Ba2Ir3O10 (space group C2/m) was studied in DFT (r2SCAN), where its magnetic moment equals 0.0 μB/atom.
Within r2SCAN+rVV10, AuSc (space group Pm3̄m, no. 221) is found to have a magnetic moment of 0.0 μB/atom.
La₃Pd₄Zn₄ (space group Immm, no. 71) was studied in DFT (PBEsol), where its magnetic moment equals 0.0 μB/atom.
Within DFT (r2SCAN), MoTa₇ (space group Im3̄m, no. 229) is found to have a magnetic moment of 0.0 μB/atom.
Within DFT (r2SCAN), La2MgRh4Ge3 (space group P-4m2) is found to have a magnetic moment of 0.0 μB/atom.
FeCoAl (space group P3m1) was studied in DFT (r2SCAN), where its magnetic moment equals 1.1 μB/atom.
Within hybrid DFT (HSE06), SrCa7Ti8O24 (space group I-4m2) is found to have a magnetic moment of 0.0 μB/atom.
MgSb₂Sr₂ (space group Cmc2₁, no. 36) was studied in r2SCAN+rVV10, where its magnetic moment equals 0.0 μB/atom.